1. Mn3Au5 (P4/mmm): DFT (r2SCAN) volume 16.7 Å³ per atom